Calculated properties

## reactant complex of the gas-phase ligand exchange Co(acac)2 + AlH(CH3)2 → CoH(acac) + Al(acac)(CH3)2, quartet; acac: acetylacetonate
r²SCAN-D4//ωB97X-D3(BJ) results
remark: not checked against measurements
H_rel (298 K, separated reactants as zero): -97.6 kJ mol⁻¹

## intermediate of the gas-phase reaction Hf(CH3O)(MeCp)2(CH3) + HOSiH2OSiH2OH → Hf(OSiH2OSiH2OH)(CH3O)(MeCp)2 + CH4, singlet, whose only reacting bonds are the old H-O and the new H-C, off the path; path: direct proton transfer from the second OH; second reactant: a molecular model of a pair of neighbouring silanols; surface modeled: silica
PBE0-D3(BJ)//ωB97X-D3(BJ) results
remark: not checked against measurements
H_rel (298 K, separated reactants as zero): -218.5 kJ mol⁻¹

## reactant complex of the gas-phase protolysis Rh(EtCp)(cod) + HCl → Rh(cod)Cl + EtCpH, singlet; EtCpH: 1-ethylcyclopentadiene, cod: 1,5-cyclooctadiene
r²SCAN-D4//ωB97X-D3(BJ) results
remark: not checked against measurements
H_rel (298 K, separated reactants as zero): -30.9 kJ mol⁻¹

## intermediate of the gas-phase ligand exchange Nb(N(CH3)2)5 + Al(CH3)3 → Nb(N(CH3)2)4(CH3) + Al(N(CH3)2)(CH3)2, singlet, not on the pathway, new bonds present alongside those to be cleaved
PW6B95-D3(BJ)//ωB97X-D3(BJ) results
remark: not checked against measurements
H_rel (298 K, separated reactants as zero): -87.5 kJ mol⁻¹

## reactant complex of the gas-phase protolysis ScCp3 + CH3OH → Sc(CH3O)Cp2 + CpH, singlet state
PW6B95-D3(BJ)//ωB97X-D3(BJ) results
remark: not checked against measurements
H_rel (298 K, separated reactants as zero): -49.8 kJ mol⁻¹

## post-reactive complex for HfF₄ + Si₂Cl₆ → Hf(SiCl₃)F₃ + SiCl₃F (silylation, gas phase), singlet state
PW6B95-D3(BJ)//ωB97X-D3(BJ) results
remark: not checked against measurements
H_rel (298 K, separated reactants as zero): 28.0 kJ mol⁻¹

## the reactant complex of the gas-phase protolysis BCl2NH2 + NH3 → BCl(NH2)2 + HCl, singlet
r²SCAN-D4//ωB97X-D3(BJ) results
remark: not checked against measurements
H_rel (298 K, separated reactants as zero): -34.5 kJ mol⁻¹

## intermediate in the gas-phase formation of CuCl and Al(CH₃)₂I from CuI and Al(CH₃)₂Cl via ligand exchange, S = 0, new bonds formed and old bonds not yet broken
PW6B95-D3(BJ)//ωB97X-D3(BJ) results
remark: not checked against measurements
H_rel (298 K, separated reactants as zero): -146.1 kJ mol⁻¹

## post-reaction complex of the gas-phase protolysis CuCl + HBr → CuBr + HCl, singlet state
r²SCAN-D4//ωB97X-D3(BJ) results
remark: not checked against measurements
H_rel (298 K, separated reactants as zero): -116.8 kJ mol⁻¹

## an intermediate of the gas-phase ligand exchange Co(Me-amd)2 + Al(CH3)3 → Co(Me-amd)(CH3) + Al(Me-amd)(CH3)2, quartet, with both the old and the new bonds; Me-amd: N,N'-dimethylacetamidinate
ωB97M-V//ωB97X-D3(BJ) results
remark: not checked against measurements
H_rel (298 K, separated reactants as zero): -143.6 kJ mol⁻¹

## initial complex of Hf(CH₃O)₂(CH₃)₂ with Al(CH₃)₃ on the gas-phase ligand-exchange pathway to Hf(CH₃O)(CH₃)₃ + Al(CH₃O)(CH₃)₂, singlet state
PBE0-D3(BJ)//ωB97X-D3(BJ) results
remark: not checked against measurements
H_rel (298 K, separated reactants as zero): -80.2 kJ mol⁻¹

## Ga(C₂H₅)₃·CH₃C(O)OH adduct preceding gas-phase protolysis to Ga(CH₃C(O)O)(C₂H₅)₂ and C₂H₆, singlet state
ωB97M-V//ωB97X-D3(BJ) results
remark: not checked against measurements
H_rel (298 K, separated reactants as zero): -59.3 kJ mol⁻¹

## the product complex of the gas-phase ligand exchange Sb(N(CH3)2)3 + Al(CH3)3 → Sb(N(CH3)2)2(CH3) + Al(N(CH3)2)(CH3)2, singlet
r²SCAN-D4//ωB97X-D3(BJ) results
remark: not checked against measurements
H_rel (298 K, separated reactants as zero): -195.4 kJ mol⁻¹

## the reactant complex of the gas-phase abstraction Al(C2H5)3 + NH2 → Al(C2H4)(C2H5)2 + NH3, doublet
r²SCAN-D4//ωB97X-D3(BJ) results
remark: not checked against measurements
H_rel (298 K, separated reactants as zero): -177.5 kJ mol⁻¹

## initial complex of MoO(CH₃)₂Cl₂ with Al(CH₃)₃ on the gas-phase ligand-exchange pathway to MoO(CH₃)₃Cl + Al(CH₃)₂Cl, singlet state
PW6B95-D3(BJ)//ωB97X-D3(BJ) results
remark: not checked against measurements
H_rel (298 K, separated reactants as zero): -36.7 kJ mol⁻¹

## initial complex of ZrH₃Cl with SiH₄ on the gas-phase ligand-exchange pathway to ZrH₄ + SiH₃Cl, singlet state
ωB97M-V//ωB97X-D3(BJ) results
remark: not checked against measurements
H_rel (298 K, separated reactants as zero): -35.5 kJ mol⁻¹

## gas-phase adduct of W(NH₂)₂Cl₄ with NH₃ preceding protonolysis to W(NH₂)₃Cl₃ and HCl, singlet state
r²SCAN-D4//ωB97X-D3(BJ) results
remark: not checked against measurements
H_rel (298 K, separated reactants as zero): -49.3 kJ mol⁻¹

## post-reaction complex of the gas-phase protolysis Pt(OH)F₅ + H₂O → Pt(OH)₂F₄ + HF, spin multiplicity 3
ωB97M-V//ωB97X-D3(BJ) results
remark: not checked against measurements; strong spin-orbit coupling is left out
H_rel (298 K, separated reactants as zero): -97.6 kJ mol⁻¹

## reactant complex of the gas-phase ligand exchange TaH3Cp2 + AlCl3 → TaH2Cp2Cl + AlHCl2, singlet state
PBE0-D3(BJ)//ωB97X-D3(BJ) results
remark: not checked against measurements
H_rel (298 K, separated reactants as zero): -136.0 kJ mol⁻¹

## gas-phase adduct of CuI with N₂H₄ preceding oxidative addition to form Cu(NH₂)₂I, singlet state
ωB97M-V//ωB97X-D3(BJ) results
remark: not checked against measurements
H_rel (298 K, separated reactants as zero): -144.1 kJ mol⁻¹

## product complex for the gas-phase ligand-exchange reaction MoO₂Br₂ + Ga(CH₃)₃ → MoO₂(CH₃)Br + Ga(CH₃)₂Br, singlet state
PW6B95-D3(BJ)//ωB97X-D3(BJ) results
remark: not checked against measurements
H_rel (298 K, separated reactants as zero): -98.0 kJ mol⁻¹

## reactant complex of the gas-phase abstraction Al(CH3CH(CH3)O)(CH3)2 + Cl → Al(CH3CH(CH2)O)(CH3)2 + HCl, spin-1/2 state
PBE0-D3(BJ)//ωB97X-D3(BJ) results
remark: not checked against measurements
H_rel (298 K, separated reactants as zero): -198.6 kJ mol⁻¹

## gas-phase adduct of Sn(OH)Cl₃ with H₂O preceding protonolysis to Sn(OH)₂Cl₂ and HCl, singlet state
PW6B95-D3(BJ)//ωB97X-D3(BJ) results
remark: not checked against measurements
H_rel (298 K, separated reactants as zero): -39.0 kJ mol⁻¹

## the product complex of the gas-phase ligand exchange Sn(N(CH3)2)4 + Al(CH3)3 → Sn(N(CH3)2)3(CH3) + Al(N(CH3)2)(CH3)2, singlet
PW6B95-D3(BJ)//ωB97X-D3(BJ) results
remark: not checked against measurements
H_rel (298 K, separated reactants as zero): -209.0 kJ mol⁻¹

## the reactant complex of the gas-phase silylation MoBr4 + Si2Cl6 → Mo(SiCl3)Br3 + SiBrCl3, triplet
PBE0-D3(BJ)//ωB97X-D3(BJ) results
remark: not checked against measurements
H_rel (298 K, separated reactants as zero): -17.0 kJ mol⁻¹

## product complex of the gas-phase ligand exchange MoO2(acac)2 + BH3 → MoH(O)2(acac) + BH2OC(CH3)(CHC(CH3)(O)), singlet; acac: acetylacetonate
r²SCAN-D4//ωB97X-D3(BJ) results
remark: not checked against measurements
H_rel (298 K, separated reactants as zero): -98.3 kJ mol⁻¹

## the reactant complex of the gas-phase silylation MoF5 + SiHCl3 → Mo(SiCl3)F4 + HF, doublet
r²SCAN-D4//ωB97X-D3(BJ) results
remark: not checked against measurements
H_rel (298 K, separated reactants as zero): -25.3 kJ mol⁻¹

## reactant complex of the gas-phase oxidative addition Ru(Me-amd)2(CO) + SiH2Cl2 → Ru(Me-amd)2(SiH2Cl)Cl(CO), singlet; Me-amd: N,N'-dimethylacetamidinate
ωB97M-V//ωB97X-D3(BJ) results
remark: not checked against measurements
H_rel (298 K, separated reactants as zero): -136.9 kJ mol⁻¹

## intermediate of the gas-phase ligand exchange Ti(CH3)2Cp2 + AlCl3 → Ti(CH3)2CpCl + AlCpCl2, S = 0, new bonds formed and old bonds not yet broken
ωB97M-V//ωB97X-D3(BJ) results
remark: not checked against measurements
H_rel (298 K, separated reactants as zero): -12.3 kJ mol⁻¹

## intermediate in the gas-phase formation of Hf(CH₃)F₃ and Ga(CH₃)₂F from HfF₄ and Ga(CH₃)₃ via ligand exchange, S = 0, new bonds formed and old bonds not yet broken
PW6B95-D3(BJ)//ωB97X-D3(BJ) results
remark: not checked against measurements
H_rel (298 K, separated reactants as zero): -46.7 kJ mol⁻¹

## product complex of the gas-phase protolysis Ru(MeCp)2 + CH3OH → Ru(CH3O)(MeCp) + MeCpH, singlet; MeCpH: 1-methylcyclopentadiene
PW6B95-D3(BJ)//ωB97X-D3(BJ) results
remark: not checked against measurements
H_rel (298 K, separated reactants as zero): 139.1 kJ mol⁻¹

## reactant complex of the gas-phase ligand exchange Co(acac)2 + SiH2I2 → Co(acac)I + SiH2IOC(CH3)(CHC(CH3)(O)), quartet; acac: acetylacetonate
PW6B95-D3(BJ)//ωB97X-D3(BJ) results
remark: not checked against measurements
H_rel (298 K, separated reactants as zero): -30.3 kJ mol⁻¹